{"formula": "L10 PdMn", "sg": "P4/mmm, No. 123", "xc": "LDA", "remark": "not the ground state", "mean Fermi velocity [10⁵ m/s]": 4.536, "spin polarisation near the Fermi level [%]": -47.93, "largest spin moment on one atom [μB]": 3.714, "lab value": "PdMn (CuAuI type, P4/mmm): ordered moment 4.4 μB (for Mn, 298 K, neutron diffraction)"}
{"formula": "L12 Pt3Er", "xc": "r2SCAN", "mean Fermi velocity [10⁵ m/s]": 1.155, "spin polarisation near the Fermi level [%]": -74.86, "largest spin moment on one atom [μB]": 2.859}
{"formula": "LiPdV2", "sg": "P4/mmm, No. 123", "xc": "r2SCAN", "remark": "doubtful", "mean Fermi velocity [10⁵ m/s]": 3.338}
{"formula": "RhTi", "sg": "P4/mmm, No. 123", "case": "[001] axis strained uniaxially by -3%", "xc": "TM", "mean Fermi velocity [10⁵ m/s]": 3.347, "uniaxial stress, positive in tension [GPa]": -2.666}
{"formula": "hcp Ni", "sg": "P6_3/mmc, No. 194", "xc": "LDA", "remark": "doubtful", "mean Fermi velocity [10⁵ m/s]": 2.011}
{"formula": "Ga2AgPd", "sg": "P4/mmm, No. 123", "xc": "PBEsol", "remark": "doubtful", "mean Fermi velocity [10⁵ m/s]": 8.676}
{"formula": "InAs", "sg": "P-6m2, No. 187", "xc": "mBEEF", "remark": "doubtful", "mean Fermi velocity [10⁵ m/s]": 10.13}
{"formula": "CsCl-type YSb", "sg": "Pm-3m, No. 221", "xc": "AM05+SOC", "remark": "doubtful", "mean Fermi velocity [10⁵ m/s]": 3.094}